{"compound": "LaScGe", "space_group": "P4/nmm", "method": "r2SCAN", "Ge 4s electron count per atom (filled states)": 1.4, "occupied Ge 4s band centre relative to E_F [eV]": -8.42, "Ge 4p electron count per atom (filled states)": 3.2, "occupied Ge 4p band centre relative to E_F [eV]": -2.22}
{"compound": "Rh5IrZn6", "space_group": "Cmmm, No. 65", "method": "r2SCAN", "avg. Bader vol. (Rh) [Å^3]": 16.1, "avg. Bader vol. (Ir) [Å^3]": 18.2, "avg. Bader vol. (Zn) [Å^3]": 10.3}
{"compound": "Ti3Pt2In3", "space_group": "P-62m", "method": "r2SCAN", "In quadrupolar coupling constant C_Q (absolute value) [MHz]": 170, "highest pure quadrupole resonance frequency of indium [MHz]": 28.3}
{"compound": "Na2VO2(PO4)", "space_group": "P2_1/c, No. 14", "method": "r2SCAN", "E above hull [meV atom⁻¹]": 0.0, "E_coh [eV/atom]": 5.18, "D_calc [g cm⁻³]": 2.76}
{"compound": "RbCuScS3", "space_group": "Cmcm, No. 63", "method": "r2SCAN", "magnetic moment per atom [μB per atom]": 0.00}
{"compound": "Mg2Pd5Bi", "space_group": "I4/mmm, No. 139", "method": "r2SCAN", "σ_abs/V for a small spherical nanoparticle in water at λ = 400–700 nm [μm²/μm³]": 19, "σ_abs/V for a small spherical nanoparticle in water at λ = 700–1350 nm [μm²/μm³]": 4.9}
{"compound": "CuAmOTe", "space_group": "P4/nmm, No. 129", "method": "r2SCAN", "O 2p electron count per atom (filled states)": 4.7, "occupied O 2p band centre relative to E_F [eV]": -4.25, "Te 5s electron count per atom (filled states)": 1.7, "occupied Te 5s band centre relative to E_F [eV]": -11.80, "Te 5p electron count per atom (filled states)": 4.6, "occupied Te 5p band centre relative to E_F [eV]": -3.33}
{"compound": "TaNbSi", "space_group": "Fmmm, No. 69", "method": "r2SCAN", "V/N [A^3/atom]": 16.1}
{"compound": "Ti3VFe2", "space_group": "P4/mmm", "method": "r2SCAN", "ΔH_f [eV/atom]": -0.14}
{"compound": "Y2Rh3Al5", "space_group": "Cmc2_1, No. 36", "method": "r2SCAN", "ρλ figure of merit along the worst transport axis [×10⁻¹⁶ Ω m²]": 48.6}
{"compound": "Tl2PuCl6", "space_group": "C2/m, No. 12", "method": "r2SCAN+rVV10", "V/N [A^3/atom]": 29.1}
{"compound": "Sr3LaNi2O8", "space_group": "Amm2, No. 38", "method": "r2SCAN+U", "V_zz(La) [×10²¹ V/m²]": -7.38, "asymmetry parameter η of the La EFG tensor": 0.13, "La quadrupolar coupling constant C_Q (absolute value) [MHz]": 36.8, "highest pure quadrupole resonance frequency of lanthanum [MHz]": 7.86}